When Si<sub>3</sub>Ge (P-4m2) doped with boron to 7.5×10²⁰ cm⁻³ (2.08% of the silicon sites) (ordered alloy, periodic array of neutral dopants, site beside 4 Si, at the undoped r2SCAN lattice, a competing form, moved to the site beside 2 Si and 2 Ge, site symmetry mm2) is calculated with r2SCAN (remark: not checked against measurements), the E − E(preferred form, site symmetry -42m) is 0.120 eV, the average bond length around B is 2.120 Å, the min. NN distance of B is 2.089 Å, the longest bond distance from B to its first coordination shell is 2.151 Å and the distance of B from the ideal lattice position is 0.02 Å.